Q: What does DFT-LDA give for hafnium-site tantalum (Ta$_{\mathrm{Hf}}$) (next to 4 Al, 6 Hf and 2 Zr) in intermetallic Hf$_{2}$ZrAl (#25) (1 in 16)?
A: The DOS within ~0.4 eV of E$_{F}$ is 0.891 states/eV per atom.